Computed values

At the r2SCAN+rVV10 level, epsilon-silver vanadium oxide shows a G-modulus of 37 GPa and a Young's modulus E of 99 GPa.